Calculations on a (11-20)-oriented surface of trigonal C11MgSi11 (P3m1, #156) with GGA-PBEsol yield a surface energy σ of 3.0 J m⁻².
Calculations on rhombohedral Al4C5Zr2 (R-3m, #166) with r2SCAN+D4 yield a magnetization M of 0.0 μ_B/atom.
With r2SCAN+U, we obtain for orthorhombic Nb3Ni2O12Sb (Cmm2, #35) a site magnetic moment (max.) of 1.71 μ_B, a saturation magnetic polarisation Js of 0.00 T and an energy by which FM order is favored over the best competing order of -4 meV per magnetic atom.
With r2SCAN+U, we obtain for rhombohedral Co3Cu13Mg6O26RhSb3 (R3, #146) a modulus of elasticity in shear of 58 GPa and a Young's modulus of 152 GPa.